Relaxed structures from a DFT study of Hf(NMe2)4 adsorbed on TiN(111), with a full layer of F in the places of the next N

They can include metastable forms and reference structures, such as a clean host or a free molecule. Learned potentials proposed many of the starting structures, and made any amorphous part.

A slab (F12N36O12Ti48), relaxed in vdW-DF2 with the first 48 atoms held:
108
Lattice="10.6041 0 0 -5.3021 9.1834 0 0 0 33.8184" pbc="T T F"
O 1.768 0 5.124
O 7.069 0 5.124
O -0.883 1.531 5.124
O 4.418 1.531 5.124
O 1.768 3.061 5.124
O 7.069 3.061 5.124
O -0.883 4.592 5.124
O 4.418 4.592 5.124
O -3.535 6.122 5.124
O 1.768 6.122 5.124
O -0.883 7.653 5.124
O 4.418 7.653 5.124
Ti 3.534 0 6.098
Ti 8.837 0 6.098
Ti 0.883 1.531 6.098
Ti 6.186 1.531 6.098
Ti -1.768 3.061 6.098
Ti 3.534 3.061 6.098
Ti 0.883 4.592 6.098
Ti 6.186 4.592 6.098
Ti -1.768 6.122 6.098
Ti 3.534 6.122 6.098
Ti -4.418 7.653 6.098
Ti 0.883 7.653 6.098
N 0 0 7.348
N 5.302 0 7.348
N 2.651 1.531 7.348
N 7.953 1.531 7.348
N 0 3.061 7.348
N 5.302 3.061 7.348
N -2.651 4.592 7.348
N 2.651 4.592 7.348
N 0 6.122 7.348
N 5.302 6.122 7.348
N -2.651 7.653 7.348
N 2.651 7.653 7.348
Ti 1.768 0 8.597
Ti 7.069 0 8.597
Ti -0.883 1.531 8.597
Ti 4.418 1.531 8.597
Ti 1.768 3.061 8.597
Ti 7.069 3.061 8.597
Ti -0.883 4.592 8.597
Ti 4.418 4.592 8.597
Ti -3.535 6.122 8.597
Ti 1.768 6.122 8.597
Ti -0.883 7.653 8.597
Ti 4.418 7.653 8.597
N 3.539 0.001 9.861
N 8.839 0.004 9.867
N 0.882 1.534 9.861
N 6.186 1.532 9.855
N -1.763 3.062 9.861
N 3.536 3.065 9.867
N 0.884 4.593 9.855
N 6.184 4.596 9.861
N -1.766 6.126 9.867
N 3.539 6.123 9.861
N -4.418 7.654 9.855
N 0.882 7.657 9.861
Ti 5.308 0.011 11.138
Ti 2.646 1.523 11.133
Ti 7.943 1.539 11.137
Ti 0.006 3.072 11.138
Ti 5.315 3.057 11.137
Ti 2.64 4.601 11.137
Ti 7.948 4.584 11.134
Ti 0.013 6.118 11.138
Ti 5.308 6.133 11.138
Ti 2.646 7.645 11.134
Ti -2.662 7.661 11.138
Ti -5.289 9.179 11.137
N 7.064 0.004 12.388
N -0.881 1.535 12.407
N 4.425 1.528 12.388
N 1.762 3.065 12.388
N 7.068 3.059 12.36
N -0.877 4.589 12.389
N 4.421 4.597 12.407
N 1.766 6.121 12.36
N 7.063 6.126 12.388
N -0.881 7.658 12.407
N 4.425 7.65 12.389
N -3.536 9.182 12.359
Ti 3.5 0.019 13.499
Ti 0.918 1.51 13.499
Ti 6.2 1.555 13.498
Ti 3.524 3.044 13.496
Ti 8.802 3.08 13.499
Ti 0.898 4.616 13.498
Ti 6.22 4.571 13.5
Ti -1.778 6.105 13.496
Ti 3.5 6.141 13.5
Ti 0.918 7.633 13.5
Ti -4.404 7.677 13.498
Ti 3.524 9.166 13.496
F 5.304 0.003 14.726
F 0.002 3.064 14.726
F 5.304 6.125 14.726
F 10.596 0.008 14.768
F 2.657 1.54 14.805
F 7.963 1.528 14.769
F 5.294 3.069 14.768
F -2.645 4.601 14.805
F 2.661 4.589 14.769
F -0.008 6.13 14.768
F -2.641 7.65 14.769
F 2.656 7.662 14.805
